Computed values

transition-state theory on ωB97M-V//r²SCAN+rVV10 with a CCSD(T) cluster correction gives the ligand transfer F* + BCl3 → Cl* + BFCl2, which hands Cl to a top Si atom (originally bonded to 3 O and 1 F) on α-cristobalite SiO₂(101), θ(F) = 4.9 nm⁻² (in-plane supercell area: 1.63 nm2) (remark: r2SCAN+rVV10 missed its lab check on barriers) a log10 of the reaction rate per free site (s⁻¹) from the gas at 1 Torr and 150 °C of -14.7, a log10 of the reaction rate per free site (s⁻¹) from the gas at 1 Torr and 250 °C of -11.7, a log10 of the reaction rate per free site (s⁻¹) from the gas at 1 Torr and 350 °C of -9.7, a log10 of the surface reaction rate constant in s⁻¹ at 150 °C, from the adsorbed state of -7.4, a log10 of the surface reaction rate constant in s⁻¹ at 250 °C, from the adsorbed state of -3.9 and a log10 of the surface reaction rate constant in s⁻¹ at 350 °C, from the adsorbed state of -1.4.
transition-state theory on r²SCAN+rVV10 gives the etch step H2O2(g) → H2O (near the surface, with no covalent bond to it) + O (on its neighbour Si and a further Si), with the surface's Si-Si parted (the first reaction of H2O2 near the Si-Si back bond of (*Ge)(*Si)(*SiH)SiH; Ge in place of one of the site's Si neighbours) on Si(100)(2×1)-H, one H atop each dimer atom (in-plane supercell area: 1.18 nm2) (remark: this method missed its lab check on barriers; another bond may react more easily) a log10 of the reaction rate per free site (s⁻¹) from the gas at 1 Torr and 25 °C of -5.7, a log10 of the reaction rate per free site (s⁻¹) from the gas at 1 Torr and 250 °C of -2.3, a log10 of the reaction rate per free site (s⁻¹) from the gas at 1 Torr and 600 °C of -0.2, a log10 of the surface reaction rate constant in s⁻¹ at 25 °C, from the adsorbed state of 0.1, a log10 of the surface reaction rate constant in s⁻¹ at 250 °C, from the adsorbed state of 5.1 and a log10 of the surface reaction rate constant in s⁻¹ at 600 °C, from the adsorbed state of 7.8.
transition-state theory on RPBE//r²SCAN+rVV10 gives the etch step (*C)3Si(OH) + HCl(g) → (*C)3SiCl + H2O(g) (HCl replacing OH) on 4H-SiC(0001), with one OH on each top Si atom (0.98 nm² cell) (remark: r2SCAN+rVV10 missed its lab check on barriers; on the hexagonally stacked one of this polytype's two terraces; the saddle may be that of another motion) a log10 of the reaction rate per free site in s⁻¹ from the gas phase at 1 Torr and 25 °C of -39.2, a log10 of the reaction rate per free site in s⁻¹ from the gas phase at 1 Torr and 250 °C of -21.2 and a log10 of the reaction rate per free site in s⁻¹ from the gas phase at 1 Torr and 600 °C of -11.5.
transition-state theory on r²SCAN+rVV10 predicts that the reaction SiHCl3(g) → SiHCl2* + Cl* (dissociative adsorption; the two halves go to facing atoms of two dimer rows) at whichever two nearby dimer atoms give the lowest path (bare Si and bare Si) on clean Ge(001)-2×1, with its top layer of Si (2.56 nm² cell) (remark: this method missed its lab check on barriers; a barrierless path may exist) has a log10 of the reaction rate per free site in s⁻¹ from the gas at 1 Torr and 300 °C of 3.1, a log10 of the reaction rate per free site in s⁻¹ from the gas at 1 Torr and 400 °C of 2.8, a log10 of the reaction rate per free site in s⁻¹ from the gas at 1 Torr and 500 °C of 2.6, a log10 of the surface reaction rate constant in s⁻¹, starting from the adsorbed state, at 300 °C of 10.6, a log10 of the surface reaction rate constant in s⁻¹, starting from the adsorbed state, at 400 °C of 10.9 and a log10 of the surface reaction rate constant in s⁻¹, starting from the adsorbed state, at 500 °C of 11.0.
transition-state theory on HSE06-D3(BJ)//r²SCAN+rVV10 predicts that the etch step (*N)2(*NH)Si(NH2) + HI(g) → (*N)2(*NH)SiI + NH3(g) (HI replacing NH2) on β-Si3N4(0001) with 6.0 NH2 and 6.0 NH per nm² (1.50 nm² cell) (remark: r2SCAN+rVV10 missed its lab check on barriers; a higher saddle may lie on the way; the saddle covers only a later part of the step; the saddle may be that of another motion) has a log10 of the reaction rate per free site (s⁻¹) from the gas at 1 Torr and 25 °C of -10.9, a log10 of the reaction rate per free site (s⁻¹) from the gas at 1 Torr and 250 °C of -4.9, a log10 of the reaction rate per free site (s⁻¹) from the gas at 1 Torr and 600 °C of -1.6, a log10 of the rate constant of crossing the barrier in s⁻¹ from the start of the path, 25 °C of -20.7, a log10 of the rate constant of crossing the barrier in s⁻¹ from the start of the path, 250 °C of -5.9 and a log10 of the rate constant of crossing the barrier in s⁻¹ from the start of the path, 600 °C of 2.1.
transition-state theory on rev-vdW-DF2//r²SCAN+rVV10 gives the ligand transfer F* + SiCl4 → Cl* + SiFCl3, which hands Cl to a top Zn atom (originally bonded to 5 F) on ZnF2(110) (1.65 nm² cell) (remark: r2SCAN+rVV10 missed its lab check on barriers) a log10 of the reaction rate per free site (s⁻¹) from the gas at 1 Torr and 150 °C of 0.2, a log10 of the reaction rate per free site (s⁻¹) from the gas at 1 Torr and 250 °C of 0.3, a log10 of the reaction rate per free site (s⁻¹) from the gas at 1 Torr and 350 °C of 0.4, a log10 of the surface reaction rate constant in s⁻¹ at 150 °C, from the adsorbed state of 4.9, a log10 of the surface reaction rate constant in s⁻¹ at 250 °C, from the adsorbed state of 6.3 and a log10 of the surface reaction rate constant in s⁻¹ at 350 °C, from the adsorbed state of 7.2.
transition-state theory on r²SCAN+rVV10 predicts that the reaction PH3(g) + H* → PH2* + H2(g) (exchange with a surface group; the two bonds swap partners) at a surface Ge atom on (2×1) phase of H-covered Ge(001) (2.56 nm² simulation cell) (remark: not checked against measurements) has a log10 of the reaction rate per free site in s⁻¹ from the gas at 1 Torr and 300 °C of -13.3, a log10 of the reaction rate per free site in s⁻¹ from the gas at 1 Torr and 400 °C of -10.8, a log10 of the reaction rate per free site in s⁻¹ from the gas at 1 Torr and 500 °C of -9.0, a log10 of the surface reaction rate constant in s⁻¹, starting from the adsorbed state, at 300 °C of -5.5 and a log10 of the surface reaction rate constant in s⁻¹, starting from the adsorbed state, at 400 °C of -2.9.